Simulation summary

When ZnAl2O4 spinel is calculated with PBEsol+U, the calculated lowest direct bandgap is 3.974 eV.
When CsRbSnI6 [F-43m] is calculated with DFT (PBE), the shear modulus (VRH average) is 3.47 GPa, the VRH-averaged elastic modulus E is 9.03 GPa, the stiffness matrix element C11 is 10.50 GPa, the stiffness matrix element C12 is 6.06 GPa, the stiffness matrix element C44 is 4.68 GPa and the Poisson's ratio (Voigt–Reuss–Hill average) is 0.300.